Calculated properties

Crystal  Space group  Functional  V/N [Å3/atom]
trigonal CeLi₂N₂  P3̄m1  GGA-PBEsol  12
orthorhombic Ga₃NAsSb  Imm2  r²SCAN  20
Ba2VSeS3  P21  PET-OMat-S (machine-learned potential)  29
tetragonal Co₈RuFeZr₂  P4̄m2  GGA-PBEsol  12
tetragonal Ti₂Si  I4/mcm  r²SCAN  15
rhombohedral SiSb₂Te₄  R3̄m  optPBE-vdW  32
orthorhombic Zn₂Cd₃Se₂Te₃  Imm2  GGA-PBEsol  29
orthorhombic Sn₃InAg₂Cu₂Ni₄  Imm2  r²SCAN  17